Computed values

Q: What does GGA-PBE give for orthorhombic TaIrCoNi (space group No. 47)?
A: The net magnetic moment μ is 0.14 μB per atom.

Task: estimate the GGA-PBE result for hexagonal HfFe6Ge6 (space group No. 191).
Answer: net magnetic moment μ 0.00 μB per atom

Q: What does r²SCAN give for tetragonal CrAsO4 (chromium arsenate) (space group No. 82)?
A: The net magnetic moment μ is 0.50 μB per atom.

Task: estimate the GGA-PBEsol result for AlV2O4 (space group Fd-3m) (started as Imma) (remark: not the ground state).
Answer: net magnetic moment μ 0.15 μB per atom

Task: estimate the r²SCAN result for Na2MgFeF7 (space group Imma).
Answer: net magnetic moment μ 0.46 μB per atom

Task: estimate the revPBE result for MnNiAl (space group P63/mmc).
Answer: net magnetic moment μ 1.08 μB per atom

Q: What does PBE+rVV10L give for orthorhombic HfCrTiN3 (space group No. 44)?
A: The net magnetic moment μ is 0.34 μB per atom.

Task: estimate the PBE+D3(BJ) result for InGaCuO4 (space group R3m).
Answer: net magnetic moment μ 0.15 μB per atom